First-principles data

Compound & Symmetry & Case & Theory & Remark & Result \\
\hline
Sc-Zr-Cu compound ScZrCu₂ & #123 & (110) surface plane, 4.5 Å thick film & DFT-r2SCAN & - & N(E) within ~0.2 eV of EF 1.207 states/eV per atom \\
Tl₃AsSe₂S & #8 & neutral thallium-on-arsenic antisite, 28-site supercell & DFT-r2SCAN & - & calculated widest band gap in the vicinity of the Fermi level 0.744 eV; calculated HOMO-LUMO gap 0.744 eV \\
Ti2NbTa2C5 & R3m & - & SCAN & - & N(E) within ~0.4 eV of EF 0.297 states/eV per atom \\
HfSSe & #12 & 2D slab, 5-layer & PBE+D3(BJ) & - & direction-averaged hole mass mh (harmonic mean) 0.176 m0 \\
TaSiC₂ & #156 & substitutional vanadium impurity at the tantalum site (site 2 of 2), doped with 12.5% vanadium & DFT-PBE & - & N(E) within ~0.4 eV of EF 0.264 states/eV per atom \\
In₂GaAlSb₃As & #6 & - & DFT-PBE & doubtful: it includes the strain energy of another functional's geometry & formation energy referenced to the R3m phases of In₂GaAlAs₄ and In₂GaAlSb₄ 17.64 meV/atom \\
inverse spinel MgFe₂O₄ & #74 & - & DFT-PBEsol & - & unit cell dimension a 5.867 angstrom; b-axis lattice constant 5.867 angstrom; c-axis length 8.598 angstrom \\
C & #227 & (110) surface plane, hydrogen-terminated film, 7.5 Å thick & DFT-r2SCAN & - & E_vac − E_CBM 0.62 eV \\
Zn₄SSeTe₂ & #38 & - & DFT-PBE & - & ΔHf -0.57 eV/atom \\
CaN2 & I4/mmm & (100) surface, 7.2 Å film & DFT-PBE & - & N(E) within ~0.2 eV of EF 0.485 states/eV per atom \\
TiTaCN & #160 & - & DFT-PBEsol & - & N(E) within ~0.4 eV of EF 0.324 states/eV per atom \\
platinum palladium germanide (PtPdGe₂) & #26 & (010) surface plane, 6.2 Å thick film & DFT-r2SCAN & doubtful: it includes the strain energy of another functional's geometry & E_surf 1.68 J m⁻² \\
Co-Ag-Al compound CoAgAl₂ & #123 & (001) biaxial strain ε∥ = -3%, ordered-cell indexing & AM05 & - & N(E) within ~0.4 eV of EF 0.451 states/eV per atom; maximum atom-resolved spin moment 0.000 μB \\
InGa5P3As3 & P31m & (10-10) surface, 6.0 Å film & DFT-r2SCAN & - & IP 5.73 eV \\
Pt6Si3Ge & C2/m & - & DFT-PBE & - & atomic volume 15.7 Å^3/atom \\
PdSe2 & Pa-3 & (001) surface, 12.5 Å film & DFT-PBE & - & mean nearest-neighbour (NN) spacing 2.479 angstrom; separation of the film's two opposite outermost atomic planes 11.08 angstrom; minimum distance between any two atoms 2.407 angstrom \\
Ti₂SiTe₆ & #12 & (010) surface plane, 7.3 Å thick film & DFT-PBE & - & E_vac − E_CBM 4.75 eV \\
iron phosphide (Fe₂P) & #129 & substitutional manganese impurity at the iron site (13-fold site), doped with 6.25% manganese & DFT-PBE & - & N(E) within ~0.4 eV of EF 0.955 states/eV per atom; spin polarization near the Fermi level -53.74 %; total magnetization of the cell 23.18 μB; maximum atom-resolved spin moment 2.322 μB \\
BaPbSr2Ti4O12 & P4/mmm & - & DFT-PBE & - & ΔHf -2.89 eV/atom \\
CaBrCl & #10 & - & DFT-PBEsol & doubtful: the cell's symmetry or starting geometry may have kept it from a lower structure & density 2.853 g/cm³; unit cell dimension a 6.538 angstrom; b-axis lattice constant 4.225 angstrom; c-axis length 6.568 angstrom \\
Zn₆SeTe₅ & #156 & substitutional antimony impurity at the tellurium site (site 4 of 5), doped with 6.67% antimony & DFT-PBEsol & doubtful & total magnetization of the cell 0.495 μB; maximum atom-resolved spin moment 0.064 μB \\
beryllium cobalt oxide (BeCo₂O₃) & #44 & - & DFT-PBE & - & maximum atom-resolved spin moment 2.207 μB \\
Cu2AlGaS4 & I-4 & neutral Cu vacancy (site 2 of 2), 32-atom cell & DFT-PBE & doubtful: the moment doesn't fit the electron count, so bands are partly filled on this k-mesh & total magnetization of the cell 0.668 μB; maximum atom-resolved spin moment 0.067 μB \\
cobalt carbide (Co₂C) & #58 & (001) surface plane, 7.1 Å thick film & RPBE & - & calculated electronic band gap 0.00 eV \\
scandium zinc aluminum oxide (ScZnAlO₄) & #160 & neutral zinc vacancy defect, 28-site supercell & PBE0 & - & calculated widest band gap in the vicinity of the Fermi level 4.032 eV; calculated HOMO-LUMO gap 1.732 eV; total magnetization of the cell 2 μB; maximum atom-resolved spin moment 0.525 μB \\
strontium silver nickel arsenide (SrAgNiAs₂) & #119 & (100) surface plane, 4.3 Å thick film & DFT-PBEsol & doubtful & N(E) within ~0.2 eV of EF 0.396 states/eV per atom \\
Ta₂NbW₅C₂N₆ & #107 & - & DFT (LDA) & - & N(E) within ~0.4 eV of EF 0.405 states/eV per atom; formation energy referenced to the P4mm phases of TaNb₃CN₃ and TaW₃CN₃ -1.691 meV/atom \\
magnesium zinc oxide (MgZn₃O₄) & #8 & (010) surface plane, 4.9 Å thick film & DFT-PBEsol & - & IP 5.84 eV \\
Hf-Ag-In compound Hf₄AgIn & #12 & (100) surface plane, 5.8 Å thick film & DFT-PBE & - & mean nearest-neighbour (NN) spacing 2.983 angstrom; separation of the film's two opposite outermost atomic planes 3.698 angstrom; minimum distance between any two atoms 2.974 angstrom \\
gallium aluminum phosphide (GaAl₄P₅) & #160 & - & PET-OMAD-S (machine-learned potential) & - & Voigt–Reuss–Hill shear modulus 43.19 GPa; Young's modulus E in the Hill approximation 110.2 GPa; C11 148.3 GPa; C12 53.34 GPa; C13 44.18 GPa; C33 157.1 GPa \\
Cs2BrCl & R-3m & (11-20) surface, 5.0 Å film & MACE-MPA-0 (machine-learned potential) & - & E_surf 0.21 J m⁻² \\
lead bismuth tin oxide (PbBi₂SnO₆) & #146 & substitutional zirconium impurity at the bismuth site (site 2 of 2), on 1 of 8 sublattice sites & DFT (LDA) & - & unit cell dimension a 5.888 angstrom; c-axis length 15.05 angstrom; avg. dopant–NN distance (6 neighbors) 2.121 angstrom; relative change in volume per atom -0.131 % \\